{"formula": "Σ59 (553)[1-10] symmetric tilt grain boundary in CsCl-type IrAl", "xc": "DFT (r2SCAN)", "radius of the largest interstitial hole, to the nearest nucleus [Å]": 2.11}